Simulation summary

GGA-PBEsol gives ScYO3 in R32 a calculated density of 4.699 g/cm^3, a ⟨dNN⟩ of 2.141 Å, a cell length a of 5.549 Å, a length of lattice vector c of 14.46 Å and a mean separation ⟨d⟩ between yttrium and its 6 closest neighbors of 2.264 Å. Experimentally, ScYO3 (perovskite, Pnma) has a density of 4.931 g/cm³ (from unit-cell volume).
r²SCAN gives Lu4SO5 in C2, no. 5 a calculated density of 8.892 g/cm^3, a ⟨dNN⟩ of 2.200 Å, a cell length a of 9.992 Å, a b of 5.863 Å, a length of lattice vector c of 6.512 Å and an angle between the a and c axes of the conventional cell of 127.4 °.
GGA-PBEsol gives ZrTe2 in C2/m, no. 12 a calculated density of 6.721 g/cm^3, a ⟨dNN⟩ of 2.880 Å and a mean separation ⟨d⟩ between zirconium and its 6 closest neighbors of 2.881 Å. Measurements on ZrTe2 (P-3m1) find a density of 6.38 g/cm³.
r²SCAN gives A15 Cr3Si a calculated density of 6.834 g/cm^3, a ⟨dNN⟩ of 2.302 Å, a cell length a of 4.472 Å and a mean separation ⟨d⟩ between chromium and its 14 closest neighbors of 2.599 Å. In experiments on Cr3Si (Pm-3n), the density is 6.4 g/cm³ and a = 4.56 Å (cubic).
r²SCAN gives Ba4Ge2Se4TeS3 in Pm a calculated density of 4.694 g/cm^3, a ⟨dNN⟩ of 2.557 Å, a cell length a of 6.988 Å, a b of 7.158 Å, a length of lattice vector c of 9.178 Å and an angle between the a and c axes of the conventional cell of 108.0 °.
GGA-PBEsol gives Zr2GeSi3N8 in R3m, no. 160 a calculated density of 5.155 g/cm^3, a ⟨dNN⟩ of 1.916 Å, a cell length a of 5.809 Å, a length of lattice vector c of 14.93 Å and a mean separation ⟨d⟩ between zirconium and its 4 closest neighbors of 2.083 Å.
GGA-PBEsol gives Sc3GaAlN5 in Cm a calculated density of 4.846 g/cm^3, a ⟨dNN⟩ of 2.125 Å, a cell length a of 10.12 Å, a b of 3.076 Å, a length of lattice vector c of 7.551 Å and an angle between the a and c axes of the conventional cell of 118.4 °.
GGA-PBEsol predicts that Ga4PN3 in P-43m, no. 215 has a calculated density of 5.476 g/cm^3, a ⟨dNN⟩ of 2.032 Å, a cell length a of 4.743 Å, a mean separation ⟨d⟩ between phosphorus and its 4 closest neighbors of 2.214 Å and a mean separation ⟨d⟩ between nitrogen and its 4 closest neighbors of 2.006 Å.
GGA-PBE predicts that AlIn3GaP5 in Pm, no. 6 has a calculated density of 4.106 g/cm^3, a ⟨dNN⟩ of 2.448 Å, a cell length a of 7.073 Å, a b of 4.084 Å, a length of lattice vector c of 16.85 Å and an angle between the a and c axes of the conventional cell of 98.05 °.
GGA-PBE gives InGaAl2As2Sb2 in Pm, no. 6 a calculated density of 4.624 g/cm^3, a ⟨dNN⟩ of 2.586 Å, a cell length a of 7.461 Å, a b of 4.306 Å, a length of lattice vector c of 7.483 Å and an angle between the a and c axes of the conventional cell of 109.3 °.
r²SCAN predicts that In6AlGaTe8 in Amm2, no. 38 has a calculated density of 5.680 g/cm^3, a ⟨dNN⟩ of 2.841 Å, a cell length a of 12.25 Å, a b of 12.32 Å, a length of lattice vector c of 7.002 Å and a mean separation ⟨d⟩ between gallium and its 4 closest neighbors of 2.660 Å.
GGA-PBE gives Ca6SnPbO2 in Fm-3m, no. 225 a calculated density of 4.338 g/cm^3, a ⟨dNN⟩ of 2.629 Å, a cell length a of 9.713 Å, a mean separation ⟨d⟩ between lead and its 12 closest neighbors of 3.434 Å and a mean separation ⟨d⟩ between tin and its 12 closest neighbors of 3.434 Å.